Mg7Fe4O8(OH)10 (P3m1) by r²SCAN+rVV10 -> calculated band gap 0.76 eV
CNTa2 (P4/mmm, No. 123) by DFT-r2SCAN -> calculated band gap 0.00 eV
Na5S3Zr2 (P-6m2, No. 187) by DFT-r2SCAN -> average volume per atom 25.6 Å³ per atom
AgCdF4Na3O (P4mm, No. 99) by DFT-r2SCAN -> average volume per atom 12.9 Å³ per atom